formula & symmetry & case & functional & remark & result \\
\hline
Cs3RbC4O4 & Amm2 & - & vdW-DF-C09 & doubtful: it includes the strain energy of another functional's geometry & formation enthalpy -0.98 eV per atom \\
Ca3LaGe2 & Pmc21 & (110) surface, 8.5 Å film & DFT (r2SCAN) & - & mean nearest-neighbour distance 2.951 Å; slab thickness between the outermost nuclei 7.754 Å; minimum atomic pair distance r$_{min}$ 2.887 Å \\